We ran r2SCAN on Cu₂Mg₃ in P-3m1 and found that its reflectivity (450 nm) is 68 %, its reflectivity (550 nm) is 70 %, its reflectivity (633 nm) is 71 % and its reflectivity (650 nm) is 72 %. When ordered Zr₀.₂₅Ti₀.₇₅ in Pmmn is calculated with r2SCAN, the reflectivity (450 nm) is 59 %, the reflectivity (550 nm) is 60 %, the reflectivity (633 nm) is 61 % and the reflectivity (650 nm) is 61 %. We ran r2SCAN on AgAuY₂ in P4/mmm and found that its reflectivity (450 nm) is 26 %, its reflectivity (550 nm) is 39 %, its reflectivity (633 nm) is 54 % and its reflectivity (650 nm) is 57 %. We ran r2SCAN on NiSnTe in Pmn21 and found that its reflectivity (450 nm) is 59 %, its reflectivity (550 nm) is 58 %, its reflectivity (633 nm) is 63 % and its reflectivity (650 nm) is 63 %. When Bi₃La in I4/mmm is calculated with r2SCAN+rVV10, the reflectivity (450 nm) is 58 %, the reflectivity (550 nm) is 59 %, the reflectivity (633 nm) is 66 % and the reflectivity (650 nm) is 67 %. When Al₂GdSi₂ in P-3m1 is calculated with r2SCAN, the reflectivity (450 nm) is 49 %, the reflectivity (550 nm) is 46 %, the reflectivity (633 nm) is 47 % and the reflectivity (650 nm) is 47 %. When LaRhPF in P4/nmm is calculated with r2SCAN, the reflectivity (450 nm) is 47 %, the reflectivity (550 nm) is 40 %, the reflectivity (633 nm) is 46 % and the reflectivity (650 nm) is 47 %. We ran r2SCAN on FeMn₃ in Immm and found that its reflectivity (450 nm) is 56 %, its reflectivity (550 nm) is 63 %, its reflectivity (633 nm) is 63 % and its reflectivity (650 nm) is 63 %. When Mg₈NiRh₂ in C2/m is calculated with r2SCAN, the reflectivity (450 nm) is 56 %, the reflectivity (550 nm) is 55 %, the reflectivity (633 nm) is 55 % and the reflectivity (650 nm) is 55 %. We ran r2SCAN on CoGa₂RuY in I-4m2 and found that its reflectivity (450 nm) is 44 %, its reflectivity (550 nm) is 53 %, its reflectivity (633 nm) is 54 % and its reflectivity (650 nm) is 54 %. We ran r2SCAN on monoclinic Nb6C5 in C2/m and found that its reflectivity (450 nm) is 51 %, its reflectivity (550 nm) is 58 %, its reflectivity (633 nm) is 60 % and its reflectivity (650 nm) is 60 %. We ran r2SCAN on In₂SrZn₂ in I4/mmm and found that its reflectivity (450 nm) is 57 %, its reflectivity (550 nm) is 57 %, its reflectivity (633 nm) is 61 % and its reflectivity (650 nm) is 61 %. When Ca₂Ga₆Rh in C2/m is calculated with r2SCAN, the reflectivity (450 nm) is 58 %, the reflectivity (550 nm) is 62 %, the reflectivity (633 nm) is 63 % and the reflectivity (650 nm) is 63 %. We ran r2SCAN on BaIn₂PtRh in P4/nmm and found that its reflectivity (450 nm) is 48 %, its reflectivity (550 nm) is 60 %, its reflectivity (633 nm) is 66 % and its reflectivity (650 nm) is 65 %. We ran r2SCAN on Ga₁₀NiY₂ in I4/mmm and found that its reflectivity (450 nm) is 63 %, its reflectivity (550 nm) is 64 %, its reflectivity (633 nm) is 62 % and its reflectivity (650 nm) is 62 %. We ran r2SCAN on Sc2WRh5B2 in P4/mbm and found that its reflectivity (450 nm) is 49 %, its reflectivity (550 nm) is 45 %, its reflectivity (633 nm) is 47 % and its reflectivity (650 nm) is 48 %. We ran r2SCAN on HfInRu₂ in Fm-3m and found that its reflectivity (450 nm) is 41 %, its reflectivity (550 nm) is 52 %, its reflectivity (633 nm) is 53 % and its reflectivity (650 nm) is 53 %. When Y2Pt2In3 in C2/m is calculated with r2SCAN, the reflectivity (450 nm) is 48 %, the reflectivity (550 nm) is 54 %, the reflectivity (633 nm) is 56 % and the reflectivity (650 nm) is 57 %. We ran r2SCAN on AsBiTi₂ in P6₃/mmc and found that its reflectivity (450 nm) is 53 %, its reflectivity (550 nm) is 49 %, its reflectivity (633 nm) is 45 % and its reflectivity (650 nm) is 45 %. When MgSn₂ in Fddd is calculated with r2SCAN, the reflectivity (450 nm) is 83 %, the reflectivity (550 nm) is 81 %, the reflectivity (633 nm) is 80 % and the reflectivity (650 nm) is 79 %. When Al₂PdRu in Fm-3m is calculated with r2SCAN, the reflectivity (450 nm) is 43 %, the reflectivity (550 nm) is 43 %, the reflectivity (633 nm) is 52 % and the reflectivity (650 nm) is 52 %. When B₆CrZr₂ in P6/mmm is calculated with r2SCAN, the reflectivity (450 nm) is 46 %, the reflectivity (550 nm) is 47 %, the reflectivity (633 nm) is 46 % and the reflectivity (650 nm) is 46 %. We ran r2SCAN on Pd8AuSn6 in R-3 and found that its reflectivity (450 nm) is 56 %, its reflectivity (550 nm) is 58 %, its reflectivity (633 nm) is 64 % and its reflectivity (650 nm) is 66 %. When eta-Cu₃OTi₃ is calculated with r2SCAN, the reflectivity (450 nm) is 49 %, the reflectivity (550 nm) is 50 %, the reflectivity (633 nm) is 54 % and the reflectivity (650 nm) is 55 %.